boundary diffusion of Ti in hcp Ru along the (11-23)[1-100] symmetric tilt boundary
functional: RPBE
remark: the same calculation in r2SCAN missed its lab check
Q ∥ [1-100] (incl. any defect formation): 2.46 eV

intergranular diffusion of Cl along the Σ13 (510)[001] symmetric tilt grain boundary of bcc Mo
functional: RPBE
remark: the same calculation in r2SCAN missed its lab check; may depend on the cell's width
Q ∥ [1-50] (incl. any defect formation): 3.04 eV
minimum activation energy over directions, referenced to bulk diffusion: -1.73 eV
Ea,gb(min) − Ea,bulk + ΔE_seg: -4.00 eV